DFT results

the fcc Ir(111) / 4 atomic planes of rock-salt TaN(001) / fcc Ir(111) junction (listed from the bottom up, matched at 15:10:15 surface cells, strained by up to 1.5%, each crystal's close-packed rows turned from the last one's by 4° then 4°, the two leads twinned) was studied in r2SCAN + Landauer transport (remark: this method missed its lab check on sharp joins of pure metals; an idealized interface), where its RA product equals 6.84 fΩ m², its mean probability of electron backscattering at the interface equals 92.8 % and its area-normalized Landauer conductance equals 0.1357 ×10¹⁵ S/m².
Within LAK + Landauer transport, the hcp Ru(0001) / D513 Ni2Al3(11-20) junction (written bottom/top, 11:2 surface unit cells matched, mismatch strain up to 2.3%, each crystal twisted by 2° from the previous one (close-packed rows)) (remark: the same calculation in r2SCAN missed its lab check on sharp joins of pure metals; an idealized interface) is found to have a RA product of 2.54 fΩ m², a mean electron reflection probability for incidence from the lower Ru of 84.4 %, an average reflection probability of electrons arriving from the overlying Ni2Al3 of 50.8 % and an area-normalized Landauer conductance of 0.2664 ×10¹⁵ S/m².
the Σ67 (337)[1-10] symmetric tilt grain boundary in rock-salt TiC was studied in LAK + Landauer transport (remark: the same calculation in r2SCAN missed its lab check on pure metals' clean boundaries), where its RA product equals 25.8 fΩ m², its mean probability of electron backscattering at the interface equals 89.5 % and its area-normalized Landauer conductance equals 0.03472 ×10¹⁵ S/m².
Within PBEsol + Landauer transport, substitutional Al on the Ir site at the 52.2° Σ75 (3 -4 0)/(2 -11 10) asymmetric grain boundary in CsCl-type IrAl (areal antisite concentration of 5.95 nm⁻², lowest-energy geometry obtained) (remark: the same calculation in r2SCAN missed its lab check on pure metals' clean boundaries; a lower structure may exist; may not be converged) is found to have a RA product of 13.5 fΩ m², a mean probability of electron backscattering at the interface of 81.5 % and an area-normalized Landauer conductance of 0.06024 ×10¹⁵ S/m².
the fcc Ir Σ3 [1-10] ATGB with (11 11 -1)/(115) planes was studied in PBEsol + spin-orbit coupling + Landauer transport (remark: the same calculation in r2SCAN missed its lab check; may include another fault beside the boundary), where its RA product equals 0.364 fΩ m², its mean electron reflection probability for incidence from the (11 11 -1) grain equals 40.9 %, its mean electron reflection probability for incidence from the (115) grain equals 41.6 % and its area-normalized Landauer conductance equals 1.133 ×10¹⁵ S/m².
Within LDA + Landauer transport, the W/Ti/W structure with (110)-oriented bcc W on both sides of 2 monolayers of (0001)-oriented hcp Ti (lowest layer listed first, matched at 15:14:15 surface cells, strain within 1.3%, close-packed rows parallel) (remark: the same calculation in r2SCAN missed its lab check on sharp joins of pure metals; an idealized interface; a layer is distorted or partly rebuilt; its magnetic state is unsure) is found to have a RA product of 1.78 fΩ m², a mean probability of electron backscattering at the interface of 62.4 % and an area-normalized Landauer conductance of 0.3503 ×10¹⁵ S/m².
the asymmetric 101° grain boundary (-1 -2 0)/(0 2 1) in C49 ZrSi2 was studied in r2SCAN + Landauer transport (remark: this method missed its lab check on pure metals' clean boundaries; a form of nearly equal energy has another resistance; may not be converged), where its RA product equals 5.81 fΩ m², its mean electron reflection probability for incidence from the (-1 -2 0) grain equals 62.8 %, its mean electron reflection probability for incidence from the (0 2 1) grain equals 68.1 % and its area-normalized Landauer conductance equals 0.1127 ×10¹⁵ S/m².
Within LAK + Landauer transport, the C54 TiSi2(001) / 15.3 O atoms per nm² / C54 TiSi2(001) junction (listed from the bottom up, close-packed rows parallel, with a the shortest axis and c the longest) (remark: the same calculation in r2SCAN missed its lab check on sharp joins of pure metals; an idealized interface; a lower structure may exist) is found to have a RA product of 10.3 fΩ m², a mean probability of electron backscattering at the interface of 84.8 % and an area-normalized Landauer conductance of 0.08254 ×10¹⁵ S/m².
Within r2SCAN + Landauer transport, the fcc Ir(111) / 7 atomic planes of bcc W(110) / fcc Ir(111) junction (listed from the bottom up, matched at 15:14:15 surface cells, strained by up to 1.8%, each crystal's close-packed rows turned from the last one's by 11° then 11°, the two leads twinned) (remark: this method missed its lab check on sharp joins of pure metals; an idealized interface) is found to have a RA product of 2.47 fΩ m², a mean probability of electron backscattering at the interface of 82.3 % and an area-normalized Landauer conductance of 0.3333 ×10¹⁵ S/m².
Within LDA + Landauer transport, the TiB2 (21-31) twin boundary (AlB2 type) (remark: the same calculation in r2SCAN missed its lab check on pure metals' clean boundaries; its magnetic state is unsure) is found to have a RA product of 4.81 fΩ m², a mean probability of electron backscattering at the interface of 62.2 % and an area-normalized Landauer conductance of 0.1292 ×10¹⁵ S/m².
Within r2SCAN + Landauer transport, the asymmetric 43.2° grain boundary (5 -8 4)/(-10 -2 1) (Σ35) in L12 Zr3Al (remark: this method missed its lab check on pure metals' clean boundaries) is found to have a RA product of 3.00 fΩ m², a mean electron reflection probability for incidence from the (5 -8 4) grain of 60.0 %, a mean electron reflection probability for incidence from the (-10 -2 1) grain of 61.0 % and an area-normalized Landauer conductance of 0.2017 ×10¹⁵ S/m².
the fcc Rh(111)/C/fcc Rh(111) junction with 7.1 C atoms per nm² (stack order from bottom to top, close-packed directions parallel, twin-related electrodes) was studied in LAK + Landauer transport (remark: the same calculation in r2SCAN missed its lab check on sharp joins of pure metals; an idealized interface), where its RA product equals 0.384 fΩ m², its mean probability of electron backscattering at the interface equals 46.0 % and its area-normalized Landauer conductance equals 1.197 ×10¹⁵ S/m².